Simulation summary

[GGA-PBEsol] Ti2GaSi3 (Amm2, orthorhombic): heat of formation = -0.62 eV/atom
[HISS] BaTeS3(001) slab (Pnma, orthorhombic), 5.5 Å thick film: ionization energy = 5.60 eV
[GGA-PBEsol] AuGaSe2 (Pna21, orthorhombic): heat of formation = -0.30 eV/atom
[HSE] Pd2Ni (I4/mmm), (001) surface, 16.3 Å film (remark: doubtful: the cells may be in different spin or electronic states, so their differences needn't come from the stated change): net magnetic moment μ = 0.59 μ_B/atom
[TM] CaPd3Si2 (Imm2, orthorhombic), point defect Ta_Ca (site 2 of 2), 1 out of 6: electronic DOS in a window of about ±0.4 eV centered on the Fermi energy = 0.448 states/eV per atom
[rVV10] InSiTe3 (C2/m), sheet, 1 layer: cleaving energy = 0.34 J/m²
[WC] ordered HgS0.25Se0.75 (Pmm2, orthorhombic), point defect As_Se (site 1 of 2), 1 out of 12 (remark: doubtful: it includes the strain energy of another functional's geometry): substitutional energy = 1.05 eV
[GGA-PBEsol] Cr3As (Pm-3n, cubic), point defect H_i⁰, 32 atoms per supercell, pure elements as reference: E_form = 0.78 eV
[PBE0-1/3] CuZn2AlS4 (I-42m): calculated largest eigenvalue gap in the neighborhood of the Fermi level = 4.474 eV, calculated gap between the highest occupied and lowest unoccupied levels = 4.474 eV
[PET-OMAD-S (machine-learned potential)] In5AlAs6 (R3, rhombohedral): average volume per atom = 27.3 Å^3/atom
[r2SCAN+rVV10] Ta3WS7Se (Cm, monoclinic), point defect S_i⁰, 36-atom simulation cell: largest displacement of a host atom = 0.655 Å
[GGA-PBEsol] cubic CaZrF6 (Fm-3m), (110) surface, 12.0 Å film: ionization energy = 8.78 eV
[PET-MAD-S 1.6 (machine-learned potential)] AsS (C2/m, monoclinic), point defect S_As⁰, supercell of 36 atoms, under arsenic-rich conditions (remark: doubtful: it includes the strain energy of another functional's geometry): E_form = 1.79 eV
[HSE] ScW2Al4 (I4/mmm, tetragonal): electronic DOS in a window of about ±0.4 eV centered on the Fermi energy = 0.328 states/eV per atom
[HSE] ZnTiN2 (I-42d), C substituting for N, 1 in 16: calculated largest eigenvalue gap in the neighborhood of the Fermi level = 1.290 eV, calculated gap between the highest occupied and lowest unoccupied levels = 1.290 eV, cell spin magnetic moment = 1 μB, highest spin magnetic moment among all atomic sites = 0.426 μB
[GGA-PBEsol] RhPt5(110) slab (P4/mmm, tetragonal), 3.9 Å thick film (remark: doubtful): electronic DOS in a window of about ±0.2 eV centered on the Fermi energy = 1.648 states/eV per atom